Computed values

compound; symmetry; theory; result; measured
SnTe₅; P3̄m1; r2SCAN+rVV10; "D_calc 6.68 g/cm3; energy relative to competing phases 66 meV/atom; cohesive energy 2.70 eV/atom; N(E_F) 0.56 per eV per atom"; -
Fe₉Ti₂Y; R3̄m; DFT (r2SCAN); bulk elastic modulus 141 GPa; -
MoTeSe; Pnma; r2SCAN+rVV10; "D_calc 7.13 g/cm3; energy relative to competing phases 15 meV/atom; cohesive energy 4.25 eV/atom"; -
In₂K₃Te₄(1̄ 2 2); P1̄; DFT (r2SCAN); surface energy per unit area 0.19 J m⁻²; -
CdP₄; P2₁/c; HSE06 with spin-orbit coupling where it matters, averaged at 300 K, over all directions; average hole effective mass (HSE06) 0.26 m_0; -
MgZn2S3; Cmc21; the study of doping limits (r2SCAN, against HSE06's band edges); "n-type dopability limit below the conduction-band minimum (CBM) 0.28 eV; p-type doping limit above the VBM -0.03 eV; higher of the two doping limits, each measured into the gap from its band edge 0.28 eV"; -
SnRhLu(202̄1); P6̄2m; DFT (r2SCAN); surface energy per unit area 1.36 J m⁻²; -
chalcopyrite ZnSiAs₂; -; DFT (r2SCAN); clamped-ion permittivity ε_∞ computed with the r2SCAN functional 10.98; electronic permittivity = 10.475 (along c)